Computed values

According to r2SCAN+rVV10, the removal of one surface atom as SiH2(g) on Si(110) with a full top-site H termination (one H per top Si atom) after adsorbing 1.6 H per nm² (surface area of 1.25 nm² per cell) (remark: not checked against measurements; a rebuilt layer, which a real surface needn't reach; an upper bound) has a removal energy (at the easiest site found, with any ligands taken from the surface) of 3.78 eV. According to HSE06//r2SCAN+rVV10, the removal of one surface atom as SiBr(g) on initially bare Si0.5Ge0.5(100), with buckled dimers (p(2×2)), after adsorbing 4.9 Br per nm² (surface area of 1.23 nm² per cell) (remark: not checked against measurements; an upper bound; its electronic state is in doubt; one random arrangement of the alloy) has a removal energy (at the easiest site found, with any ligands taken from the surface) of 4.57 eV. According to r2SCAN+rVV10, the removal of one surface atom as CuH(g) on Cu(110) surface carrying 16.7 adsorbed hydrogen atoms per nm², with no termination before adsorption (surface area of 0.72 nm² per cell) (remark: not checked against measurements; a rebuilt layer, which a real surface needn't reach; an upper bound) has a removal energy (at the easiest site found, with any ligands taken from the surface) of 3.42 eV. According to r2SCAN+rVV10, the removal of one surface atom as HfF4(g) on rearranged m-HfO2(001) slab with HF adsorbed on the bare surface at an areal density of 11.4 nm⁻² (surface area of 1.05 nm² per cell) (remark: not checked against measurements; a rebuilt layer, which a real surface needn't reach; an upper bound) has a removal energy (at the easiest site found, with any ligands taken from the surface) of 4.86 eV. According to HSE06//r2SCAN+rVV10, the removal of one surface atom as AlF3(g) on amorphous Al2O3 with 7.2 oxygen atoms per nm² of its clean surface exchanged for fluorine at 2 F per O (surface area of 1.11 nm² per cell) (remark: not checked against measurements; a rebuilt layer, which a real surface needn't reach; an upper bound; one patch of a glass that a learned potential made; the slab may be too thin) has a removal energy (at the easiest site found, with any ligands taken from the surface) of 4.61 eV. According to RPBE//r2SCAN+rVV10, the removal of one surface atom as GeF(g) on initially bare Ge(100), with buckled dimers (p(2×2)), after adsorbing 9.4 F per nm² (1.28 nm² cell) (remark: not checked against measurements; a rebuilt layer, which a real surface needn't reach; an upper bound) has a removal energy (at the easiest site found, with any ligands taken from the surface) of 2.69 eV.